- Ni_6 cluster on β-Si3N4(10-10) with 4.5 NH2 and 4.5 NH groups per nm², lowest-energy flat-lying configuration: r2SCAN+rVV10 (remark: the flat form isn't level) shortest Ni-Ni internuclear distance in the cluster 2.21 Å, d_min to surface N 1.98 Å, Q_Bader of the cluster -0.07 e, cluster-projected net spin moment, Hirshfeld scheme 4.2 Bohr magnetons, cluster–support adhesion energy, E_adh (gas-phase cluster fixed in the adsorbed geometry as reference, positive for binding) 4.41 eV
- supported Ni6 cluster on low-cristobalite SiO2(101) covered with OSiMe3 at 2.4 groups/nm² and OH at 2.4 groups/nm², lowest-energy flat-lying configuration: r2SCAN+rVV10 (remark: may include a change of the surface itself; an atom lies within the surface; the flat form may be barely stable, or a saddle; the flat form isn't level) shortest Ni-Ni internuclear distance in the cluster 2.23 Å, d_min to surface H 1.82 Å, Q_Bader of the cluster 0.36 e, cluster-projected net spin moment, Hirshfeld scheme 4.1 Bohr magnetons, cluster–support adhesion energy, E_adh (gas-phase cluster fixed in the adsorbed geometry as reference, positive for binding) 2.71 eV
- Ni cluster with 3 atoms on Ir(111), lowest-energy flat-lying configuration: r2SCAN+rVV10 shortest Ni-Ni internuclear distance in the cluster 2.48 Å, d_min to surface Ir 2.44 Å, Q_Bader of the cluster 0.77 e, cluster-projected net spin moment, Hirshfeld scheme 2.7 Bohr magnetons, cluster–support adhesion energy, E_adh (gas-phase cluster fixed in the adsorbed geometry as reference, positive for binding) 8.90 eV